{"formula": "Sc-O bond breaking by OH⁻(aq) in Sc₂O₃ modeled as a Sc(OH)F(H₂O)-OSc(OH)₂(H₂O) cluster", "case": "3 further explicit waters, etchant at 1 mol/L, hydrolysis", "xc": "PBE0-D3(BJ)/SMD//B3LYP-D4", "remark": "this method missed its lab check; includes the metal's uptake of water; the metal may hold too few waters; forms with a further bridge, which can be much lower, were left out", "Gibbs energy of the reactant complex relative to the separated reactants (25 °C) [kJ/mol]": -74.4, "Gibbs energy of the transition state relative to the separated reactants (Sc-O breaks, 25 °C) [kJ/mol]": -36.9, "Gibbs energy of the product complex relative to the separated reactants (25 °C) [kJ/mol]": -46.2}
{"formula": "bare Co(0001)", "case": "ordered monolayer of the amine C8H19N (R-NH2 → RNH2*, R = octyl), 3.81 molecules per nm², 1 per cell", "xc": "optB88-vdW on rev-vdW-DF2 geometries", "remark": "not checked against measurements; uncertain by about 0.2 μB", "change in the ferromagnetic slab's spin moment on coating [μB per molecule]": -0.3}
{"formula": "unpassivated TiN(100) surface", "case": "reaction BH3 → BH2* + H* (dissociative adsorption), 1.16 nm² cell", "xc": "r2SCAN+rVV10", "zero-point correction to the activation barrier (from the adsorbed state) [eV]": -0.17, "zero-point correction to the transition-state energy (relative to the separated reactants) [eV]": -0.01, "zero-point correction to the adsorption energy before reaction [eV]": 0.16, "zero-point correction to the reaction energy (from the separated reactants to the product) [eV]": 0.02}
{"formula": "reaction Ru(EtCp)(dmpd)* → Ru(cyclo[C(CHCH3)CHCHCHCH])(dmpd)* + H* on Ru(0001) precovered with 1.3 dmpd per nm²", "case": "1.59 nm² cell, dmpd: 2,4-dimethylpentadienyl", "xc": "harmonic transition-state theory on r2SCAN+rVV10//rev-vdW-DF2", "remark": "the same calculation in rev-vdW-DF2 missed its lab check on clean surfaces' barriers; may be too fast, as any rise to the separated fragments isn't counted", "log10 of the forward rate constant in s⁻¹ (200 °C)": 8.8, "log10 of the forward rate constant in s⁻¹ (300 °C)": 9.5, "log10 of the forward rate constant in s⁻¹ (400 °C)": 10.0}
{"formula": "amorphous mixed oxide of indium, gallium and zinc in the atomic proportions 2:2:1", "case": "Ga atom (bonded to 4 O; 3.91 Å from the defect) at interstitial H (charge -1; as H on metal; nearest metals In at 1.9 Å, In at 2.0 Å, Ga at 2.8 Å, Ga at 3.0 Å and In at 3.3 Å)", "xc": "DFT-r2SCAN", "remark": "not checked against measurements; a learned potential made the glass; usually not the lowest form at this charge; without the cell's charged background, about 0.2 eV higher per unit of positive charge; with the core hole its sign may differ", "initial-state Ga 1s binding-energy shift (relative to its element's mean in the defect-free film) [eV]": -0.08, "initial-state Ga 1s binding-energy shift (relative to the same atom without the defect) [eV]": -0.10}
{"formula": "C₂H₄ on Mo(110) bearing a (2×1) half layer of O at threefold sites", "case": "coverage 0.89 per nm², intact", "xc": "rev-vdW-DF2", "remark": "not checked against measurements; a bond of the surface opens", "adsorption energy (negative if bound) [eV]": -1.17}
{"formula": "reaction TaHCl₂(g) + e⁻ → TaHCl(g) + Cl⁻(g)", "xc": "ωB97M-V//ωB97X-D3(BJ)", "remark": "not checked against measurements; a ground state's spin is unsure", "thermochemical threshold energy at 0 K [eV]": 1.71}
{"formula": "O vacancy with added 2 H near the interface of amorphous SiO₂ on amorphous InGaZnO₄ (model 2)", "case": "2.3 Å into the amorphous InGaZnO4 from interface 1", "xc": "DFT-r2SCAN", "remark": "one site in one model; includes a wider rearrangement of the stack; not checked against measurements", "binding energy (positive if bound) relative to 2 free H atoms (charge 0 before and after) [eV]": 5.24}
{"formula": "Al(CH₃)₂ClF_ads → Al(CH₃)₂Cl_ads + F_ads on aluminum-terminated Al₃Ti(110)", "xc": "RPBE//rev-vdW-DF2", "remark": "this method puts whole depositions too far uphill; an adsorbate has partly split", "reaction energy (each species adsorbed separately) [eV]": 0.83}
{"formula": "fluorine incorporated in place of oxygen in an amorphous oxide of In, Ga and Zn in the atomic ratio 1:3:6", "case": "at an O site originally bonded to Ga at 1.82 Å, Ga at 1.90 Å, Zn at 2.02 Å, Fermi level at the conduction band minimum, against ½F2 and ½O2", "xc": "DFT-HSE06", "remark": "a learned potential made the glass; not checked against measurements; one site in one model; a lower form of another sort isn't counted", "formation energy (charge -1) [eV]": 0.28}
{"formula": "gas-phase dissociation InMe(iBu) → In(iBu) + CH3", "xc": "ωB97M-V//ωB97X-D3(BJ)", "remark": "not checked against measurements", "bond dissociation energy at 0 K [eV]": 1.18}
{"formula": "ferroelectric orthorhombic hafnium oxide", "case": "substitutional Al impurity at the Hf site (Al_{Hf}), charge 0, spin 1/2, about C1 symmetry, nucleus: O with 1 Al at 1.97 Å and 2 Hf at 2.36 to 2.44 Å, with the most spin", "xc": "DFT-HSE06", "remark": "a lower, rearranged state exists; the electron may be partly the host's own", "principal ¹⁷O hyperfine value (smallest in size) [MHz]": 72.9, "principal ¹⁷O hyperfine value (middle in size) [MHz]": 73.1, "principal ¹⁷O hyperfine value (largest in size) [MHz]": -298, "core-polarization part of the isotropic ¹⁷O hyperfine coupling [MHz]": 106}